DFT results

## Fm-3m HfO2(111) on monolayer WS2
r²SCAN+rVV10 results
remark: this method missed its lab check
out-of-plane static permittivity of the film's bulk crystal: 31.9
bulk-crystal electronic permittivity of the film material in the film's out-of-plane direction: 4.93

## Pnma SrZrO3(001) on monolayer WSe2
r²SCAN+rVV10 results
remark: this method missed its lab check
out-of-plane static permittivity of the film's bulk crystal: 31.2
bulk-crystal electronic permittivity of the film material in the film's out-of-plane direction: 4.29

## IrO₂(110) covered by La₂SiO₅(010)
r²SCAN+rVV10 results
remark: this method missed its lab check
out-of-plane static permittivity of the film's bulk crystal: 14.5
bulk-crystal electronic permittivity of the film material in the film's out-of-plane direction: 3.65

## Nb(100) covered by rhombohedral Ga₂O₃(011̄2)
r²SCAN+rVV10 results
remark: this method missed its lab check
out-of-plane static permittivity of the film's bulk crystal: 13.9
bulk-crystal electronic permittivity of the film material in the film's out-of-plane direction: 4.04

## P3121 GeO2(10-10) on Fm-3m Au(111)
r²SCAN+rVV10 results
remark: this method missed its lab check
out-of-plane static permittivity of the film's bulk crystal: 6.02
bulk-crystal electronic permittivity of the film material in the film's out-of-plane direction: 2.99

## Pt(100) covered by trigonal La₂O₃(0001)
r²SCAN+rVV10 results
remark: this method missed its lab check
out-of-plane static permittivity of the film's bulk crystal: 24.9
bulk-crystal electronic permittivity of the film material in the film's out-of-plane direction: 4.42

## cubic TaN(100) covered by ZrSiO₄(110)
r²SCAN+rVV10 results
remark: this method missed its lab check
out-of-plane static permittivity of the film's bulk crystal: 12.5
bulk-crystal electronic permittivity of the film material in the film's out-of-plane direction: 3.83

## TiAl(001) covered by triclinic HfZrO₄(101), which rearranged
r²SCAN+rVV10 results
remark: this method missed its lab check
out-of-plane static permittivity of the film's bulk crystal: 17.3
bulk-crystal electronic permittivity of the film material in the film's out-of-plane direction: 4.57

## α-W(100) covered by SiO₂(001) [P4₁2₁2]
r²SCAN+rVV10 results
remark: this method missed its lab check
out-of-plane static permittivity of the film's bulk crystal: 3.85
bulk-crystal electronic permittivity of the film material in the film's out-of-plane direction: 2.24

## P63/mmc BN(0001) on Fm-3m Ag(111)
r²SCAN+rVV10 results
remark: this method missed its lab check
out-of-plane static permittivity of the film's bulk crystal: 3.34
bulk-crystal electronic permittivity of the film material in the film's out-of-plane direction: 2.77

## RuO₂(100) covered by YAlO₃(001)
r²SCAN+rVV10 results
remark: this method missed its lab check
out-of-plane static permittivity of the film's bulk crystal: 17.1
bulk-crystal electronic permittivity of the film material in the film's out-of-plane direction: 3.94

## Ag(111) covered by YOF(011̄2)
r²SCAN+rVV10 results
remark: this method missed its lab check
out-of-plane static permittivity of the film's bulk crystal: 12.1
bulk-crystal electronic permittivity of the film material in the film's out-of-plane direction: 3.31

## Ti(101̄0) covered by MgF₂(100)
r²SCAN+rVV10 results
remark: this method missed its lab check
out-of-plane static permittivity of the film's bulk crystal: 5.29
bulk-crystal electronic permittivity of the film material in the film's out-of-plane direction: 1.96

## 1L-WS₂ covered by TiO₂(112) [I4₁/amd]
r²SCAN+rVV10 results
remark: this method missed its lab check
out-of-plane static permittivity of the film's bulk crystal: 50.9
bulk-crystal electronic permittivity of the film material in the film's out-of-plane direction: 6.07

## α-W(100) covered by ferroelectric orthorhombic ZrO₂(100)
r²SCAN+rVV10 results
remark: this method missed its lab check
out-of-plane static permittivity of the film's bulk crystal: 21.5
bulk-crystal electronic permittivity of the film material in the film's out-of-plane direction: 4.96

## cubic TaN(100) covered by monoclinic HfZrO₄(001)
r²SCAN+rVV10 results
remark: this method missed its lab check
out-of-plane static permittivity of the film's bulk crystal: 19.9
bulk-crystal electronic permittivity of the film material in the film's out-of-plane direction: 4.82